Calculated properties

The reaction MoCl5 → MoCl4* + Cl* at a full inhibitor layer of pyridine (bound by pyridine → C5H4N* + ½ H2; 4.2 per nm²), less one molecule per cell, on clean Pt(111) (1.67 nm² surface unit cell) was studied in r2SCAN+rVV10 (remark: an unconfirmed saddle; the inhibitors move aside, over an unknown barrier), where its Mo–Cl distance of the forming or breaking bond in the activated complex equals 3.39 angstrom, its Mo–Pt distance of the forming or breaking bond in the activated complex equals 3.15 angstrom and its Cl–Pt distance of the forming or breaking bond in the activated complex equals 3.49 angstrom.

The reaction MoCl5 → MoCl4* + Cl* at a full inhibitor layer of butanethiol (bound by BuSH → C4H9S* + ½ H2; 5.0 per nm²), less one molecule per cell, on Mo(110), with half a layer of O in threefold hollows (2×1) (1.82 nm² cell) was studied in r2SCAN+rVV10 (remark: an unconfirmed saddle; the reference layer relaxed to a lower form), where its smaller reactive Mo-Cl separation at the transition state equals 2.48 angstrom, its larger reactive Mo-Cl separation at the transition state equals 3.42 angstrom and its Mo–O distance of the forming or breaking bond in the activated complex equals 4.02 angstrom.

The reaction MoCl5 → MoCl4* + Cl* at a full inhibitor layer of (dimethylamino)trimethylsilane (bound by SiMe3(NMe2) → SiC5H14N* + ½ H2; 2.0 per nm²), less one molecule per cell, on clean Cu(100) (1.01 nm² surface unit cell) was studied in r2SCAN+rVV10, where its Mo–Cl distance of the forming or breaking bond in the activated complex equals 3.35 angstrom and its Cl–Cu distance of the forming or breaking bond in the activated complex equals 2.27 angstrom.

The reaction MoCl5 → MoCl4* + Cl* at a full inhibitor layer of acetone (bound by acetone → C3H5O* + ½ H2; 4.7 per nm²) on clean W(110) (1.48 nm² surface unit cell) was studied in r2SCAN+rVV10 (remark: an unconfirmed saddle; the inhibitors move aside, over an unknown barrier), where its Mo–Cl distance of the forming or breaking bond in the activated complex equals 2.49 angstrom and its Cl–W distance of the forming or breaking bond in the activated complex equals 3.03 angstrom.

The reaction MoO2Cl2 → MoO2Cl* + Cl* at a full inhibitor layer of 1,2-ethanedithiol (bound by ethanedithiol → C2H5S2* + ½ H2; 3.4 per nm²), less one molecule per cell, on TiN (100), bare (1.78 nm² surface unit cell) was studied in r2SCAN+rVV10 (remark: an unconfirmed saddle; the reference layer relaxed to a lower form), where its Mo–Cl distance of the forming or breaking bond in the activated complex equals 2.80 angstrom and its Cl–Ti distance of the forming or breaking bond in the activated complex equals 2.67 angstrom.